With r2SCAN+rVV10, we obtain for Fm-3m TiC(100) on R3c Ag3AsS3(11-20) (remark: this method failed a lab check: work of separation) a work of separation per unit area of 0.973 J/m2.
With r2SCAN+rVV10, we obtain for tetragonal ZnGeP₂(110) on cubic Si(110) a work of separation per unit area of 2.76 J/m2, a shortest interfacial contact distance of 2.26 Å and an interface dipole Δ of -0.0672 eV.
With r2SCAN+rVV10, we obtain for orthorhombic BaGeO₃(001) on tetragonal Ba₂ZrO₄(001) a work of separation per unit area of 0.549 J/m2, a shortest interfacial contact distance of 2.62 Å and an interface dipole Δ of 0.384 eV.
With r2SCAN+rVV10, we obtain for tetragonal MgGeP₂(001) on monoclinic Al₂O₃(100) a work of separation per unit area of 0.620 J/m2, a shortest interfacial contact distance of 2.13 Å and an interface dipole Δ of 0.353 eV.